Computed values

transition-state theory on HSE06-D3(BJ)//r2SCAN+rVV10 predicts that the reaction O-H* + Ru(tmm)(CO)3 → O-Ru(CO)3(tmm·H)* (Ru(tmm)(CO)3 = tricarbonyl(trimethylenemethane)ruthenium) at a full inhibitor layer of HCOOH (bound by HCOOH + OH* → CHO2* + H2O; 1.4 per nm²), less one molecule per cell, on methylated amorphous SiO2 (a model of SiOCH), with 2.8 Si-CH3 and 1.4 OH per nm² (1.45 nm² cell, gas at 10 Pa) (remark: not checked against measurements; one patch of a glass that a learned potential made; the slab may have a lower form; with estimated vibrations) has a log10 of the rate constant of the reaction from the adsorbed state in s⁻¹ (250 °C) of -13.1.
transition-state theory on HSE06-D3(BJ)//r2SCAN+rVV10 predicts that the reaction O-H* + Ru(chd)(CO)3 → O-Ru(CO)3(chd·H)* (Ru(chd)(CO)3 = tricarbonyl(1,3-cyclohexadiene)ruthenium) on (0001) surface of β-Si3N4 with 6.0 OH and 6.0 NH groups per square nanometre (1.50 nm² cell, gas at 10 Pa) (remark: r2SCAN+rVV10 missed its lab check on sticking probabilities; a lower path may exist; the slab has a lower form; with estimated vibrations) has a log10 of the rate constant of the reaction from the adsorbed state in s⁻¹ (250 °C) of 1.1.
transition-state theory on rev-vdW-DF2//r2SCAN+rVV10 gives the reaction [C6H17N2Si]* + Ru(tmm)(CO)3 → [C6H17N2Si]Ru(tmm)(CO)2* + CO (Ru(tmm)(CO)3 = tricarbonyl(trimethylenemethane)ruthenium) at a full inhibitor layer of bis(dimethylamino)dimethylsilane (bound by SiMe2(NMe2)2 → SiC6H17N2* + ½ H2; 1.9 per nm²) on pristine Ru(0001) (1.57 nm² cell, gas at 10 Pa) (remark: not checked against measurements; an unconfirmed saddle; with estimated vibrations) a log10 of the rate constant of the reaction from the adsorbed state in s⁻¹ (250 °C) of -5.0.
transition-state theory on HSE06-D3(BJ)//r2SCAN+rVV10 gives the reaction O-H* + Hf(MeCp)2Me(OMe) → O-Hf(MeCp)2Me* + MeOH (Hf(MeCp)2Me(OMe) = methoxo(methyl)bis(methylcyclopentadienyl)hafnium) at a full inhibitor layer of acetylacetone (enol) (bound by Hacac + OH* → C5H7O2* + H2O; 3.3 per nm²), less one molecule per cell, on amorphous HfO2 with 6.7×10¹⁴ OH/cm² (1.19 nm² cell, gas at 10 Pa) (remark: not checked against measurements; a spectator ligand has slipped on or left its metal; one patch of a glass that a learned potential made; with estimated vibrations) a log10 of the rate constant of the reaction from the adsorbed state in s⁻¹ (250 °C) of -11.4.